Computed values

We ran r²SCAN+rVV10 on Pm-3m TiRe(110) on Fm-3m MgS(100) and found that its minimum atom–atom distance between film and substrate is 2.49 Å and its dipole potential step across the interface is 2.19 eV.